Simulation summary

When the Cu-Sc pair (Cu_i–Sc_Hf) in monoclinic HfO2 (charge +1, spin 1/2, about C1 symmetry, nucleus: O with 1 Cu at 1.91 Å and 3 Hf at 2.13 to 2.20 Å, 1.91 Å from the atom with the most spin) is calculated with hybrid DFT (HSE06), the net p spin on the atom (in its PAW sphere) is 0.073 electrons.